{"compound": "triclinic Rb2AuBr2Cl2", "space_group": "P-1", "method": "r2SCAN+rVV10", "NN Au–Cl separation [angstrom]": 2.42, "NN Au–Br separation [angstrom]": 2.59, "NN Rb–Cl separation [angstrom]": 3.25}
{"compound": "orthorhombic BiSc2SbO8", "space_group": "Cmmm", "method": "r2SCAN meta-GGA", "shear modulus [GPa]": 89.0, "E [GPa]": 229, "Poisson's ratio": 0.29, "density [g cm⁻³]": 6.15, "K [GPa]": 174, "elastic anisotropy (universal index)": 1.8}
{"compound": "monoclinic barium zinc bismuth phosphide Ba2ZnBiP", "space_group": "P21/m", "method": "r2SCAN+rVV10 shifted to the HSE06 gap", "calculated onset–gap separation (E_onset − E_gap) [eV]": 0.36, "lowest photon energy with direct absorption coefficient α_dir ≥ 10 μm⁻¹ [eV]": 1.66, "direct optical absorption coefficient α at λ = 589 nm [per μm]": 36, "ideal solar cell efficiency for a 0.5 μm thick absorber with direct absorption only [%]": 20.2}
{"compound": "rhombohedral barium indium nitride Ba6In5N", "space_group": "R-3c", "method": "r2SCAN meta-GGA", "N quadrupolar coupling constant CQ (absolute value) [MHz]": 0.419, "highest NQR transition frequency for N [MHz]": 0.315}
{"compound": "C40 TiSi2", "space_group": "P6222", "method": "r2SCAN meta-GGA", "ε2 at 3 eV excluding the intraband (Drude) term": 16, "ε2 at 5 eV excluding the intraband (Drude) term": 22}
{"compound": "tetragonal titanium niobium silicide Ti2NbSi2", "space_group": "P4/mbm", "method": "r2SCAN meta-GGA", "real part of the dielectric function at 633 nm": 3.8, "imaginary part of the dielectric constant at a wavelength of 633 nm": 19}
{"compound": "monoclinic Ti-Mo-Zn compound Ti6Mo2Zn", "space_group": "C2/m", "method": "r2SCAN meta-GGA", "volume per atom [Å³/atom]": 16.3}
{"compound": "CaSn(PO4)2", "space_group": "P-3", "method": "r2SCAN meta-GGA", "m*_DOS (electrons) [m₀]": 0.61, "NC (300 K) [cm⁻³]": 1.2e+19, "gap to the next-higher conduction band [eV]": 2.45, "mh [m₀]": 3.8, "density of states effective mass of holes [m₀]": 11, "Nv at 300 K [cm⁻³]": 8.7e+20}
{"compound": "orthorhombic AsPS3", "space_group": "Ima2", "method": "r2SCAN+SOC", "spin splitting ΔEVB [meV]": 0.00, "spin-splitting energy ΔE (CB) [meV]": 28}
{"compound": "orthorhombic Ba-Rh-Pt compound Ba2RhPt", "space_group": "Amm2", "method": "r2SCAN meta-GGA", "ε2 at 3 eV excluding the intraband (Drude) term": 10, "ε2 at 5 eV excluding the intraband (Drude) term": 5.0}
{"compound": "hexagonal lanthanum copper germanide La2CuGe3", "space_group": "P-6m2", "method": "r2SCAN meta-GGA", "enthalpy of formation [eV/atom]": -0.75}
{"compound": "rhombohedral Mg-Mn-Co compound Mg3MnCo8", "space_group": "R3m", "method": "r2SCAN meta-GGA", "site-projected magnetic moment of Mn [Bohr magnetons]": 3.83}